{"formula": "orthorhombic antipolar Hf0.5Zr0.5O2 (space group No. 61, Pbca) containing strontium on 3.12% of its cation sites and charge-balancing oxygen vacancies on 1.56% of its O sites", "case": "on a (001) polar-phase template at -2% epitaxial strain, in its own energetically favored orientation, one Zr16Hf15SrO63 quasirandom configuration", "xc": "r2SCAN+rVV10", "effective coordination number of O": 3.4, "average length of bonds to O [angstrom]": 2.136}
{"formula": "ZrO2:(Mg,Mo) in the polar Pca2₁ phase, on 6.25% and 6.25% of cation sites respectively", "case": "fully relaxed Zr28Mg2Mo2O64 supercell, one special quasi-random structure", "xc": "r2SCAN+rVV10", "effective coordination number of O": 3.3, "average length of bonds to O [angstrom]": 2.117}